First-principles data

H at the Σ7 (321)[-111] symmetric tilt grain boundary in bcc W (interstitial, 2.66 solute atoms per nm²) was studied in r2SCAN, where its nearest-neighbor H-W distance (shortest) equals 1.91 Å, its Bader partial charge on the H solute equals -0.49 e and its GB expansion along the plane normal, referenced to the clean GB equals 0.04 Å.